{"formula": "strontium iron niobate", "sg": "C2/m", "case": "+1.2% uniaxial deformation along [010]", "xc": "SevenNet-0 (machine-learned potential)", "remark": "not the ground state", "strain energy [meV atom⁻¹]": 1.063, "uniaxial stress (tension positive) [GPa]": 2.195}
{"formula": "AlGa2", "sg": "I4/mmm", "case": "on the lattice of InGa2", "xc": "HSE06 hybrid DFT", "density of states within about 0.2 eV of the Fermi energy [states/eV per atom]": 0.350}
{"formula": "Mo₆Al₇", "sg": "R-3m", "case": "+2% uniaxial deformation along [0001]", "xc": "HSE06 hybrid DFT", "theoretical energy band gap [eV]": 0.0}
{"formula": "TiMoCo₆", "sg": "P-6m2", "xc": "LDA (VWN)", "density of states within about 0.2 eV of the Fermi energy [states/eV per atom]": 0.959}
{"formula": "Mn₅Fe", "sg": "Cm", "xc": "r2SCAN+rVV10", "density of states within about 0.2 eV of the Fermi energy [states/eV per atom]": 1.164}
{"formula": "HfPdMnGa", "sg": "F-43m", "xc": "RPA@PBEsol", "remark": "doubtful: it includes the strain energy of another functional's geometry", "E_form [eV/atom]": -0.4}
{"formula": "NaAuTe₂", "sg": "C2/m", "case": "-1% (001) biaxial strain", "xc": "r2SCAN meta-GGA", "cell parameter a [Å]": 9.961, "b-axis length [Å]": 4.049, "crystallographic density D_x [g/cc]": 6.306, "average nearest-neighbor distance [Å]": 2.812, "minimum first-shell coordination distance d_min of Au [Å]": 2.679, "longest Au bond length in the first coordination shell [Å]": 2.679}
{"formula": "In₂B₂PAs₃", "sg": "Cm", "case": "-0.75% (010) biaxial strain", "xc": "GAM", "theoretical energy band gap [eV]": 0.0}
{"formula": "MgLa2HfO6", "sg": "R-3", "xc": "TM", "E_form [eV/atom]": -3.5}
{"formula": "Fe₃Co₂Al₃", "sg": "R3m", "xc": "EAM (force field)", "V/N [A^3/atom]": 13}
{"formula": "GeSb₆S₁₀", "sg": "R-3m", "xc": "HLE17", "theoretical energy band gap [eV]": 0.9}
{"formula": "C₁₄H₄Te₁₂", "sg": "P-1", "xc": "r2SCAN+D3(BJ)", "longest H bond length in the first coordination shell [Å]": 1.087}